{"compound": "wurtzite-derived zinc titanium nitride (010) surface", "system": "13.0 Å thin film", "method": "r²SCAN+rVV10", "IP [eV]": 4.64}
{"compound": "palladium nickel fluoride (PdNiF2)", "space_group": "No. 166", "system": "(11-20) slab, 7.1 Å thin film", "method": "HSE06", "IP [eV]": 4.71}
{"compound": "Pb5CdS6", "space_group": "P-3m1", "system": "(10-10) surface, 10.7 Å film", "method": "HSE06", "IP [eV]": 5.20}
{"compound": "Hf3Ti2S4Se6", "space_group": "Cm", "system": "sheet, 1 layer", "method": "r²SCAN+D3(BJ)", "IP [eV]": 5.83}